Calculated properties

La+Nb co-substituted ZrO2 with the tetragonal P42/nmc structure (cation-site fractions: 6.25% La, 6.25% Nb), stress-free, one quasi-random Zr28La2Nb2O64 cell by r²SCAN+rVV10 (remark: not checked against measurements) => isotropic aggregate bulk modulus, (KV + KR)/2 187 GPa, GH 59 GPa
polar orthorhombic (Pca21) ZrO2 with Y on 12.5% of the cation sites and compensating vacancies on 3.12% of the O sites, with the dopants clustered on neighbouring sites, stress-free, Zr28Y4O62 cell by HSE06 (remark: not checked against measurements; the polar phase is strongly distorted) => isotropic aggregate bulk modulus, (KV + KR)/2 201 GPa, GH 89 GPa